We ran HSE06 on r2SCAN geometries on a Ga atom (neighbours O at 1.82, 1.86, 1.86 and 1.86 Å; nearest metal Zn at 2.97 Å; 4.38 Å from the defect) at an O vacancy (charge +1; the missing O was bonded to 2 In and 1 Zn; nearest metals Zn at 1.9 Å, In at 2.2 Å, In at 2.5 Å, Zn at 2.8 Å and Zn at 3.1 Å) in a-InGaZnO4 model prepared by cooling at 270 K/ps (remark: a learned potential made the glass; this form is never the stable one in HSE06) and found that its atomic s spin population ρs in the PAW sphere is 0.002 electrons, its p-projected spin density integrated over the atomic PAW sphere is 0.002 electrons and its spin-up minus spin-down d occupation in the atom's PAW sphere is 0.001 electrons.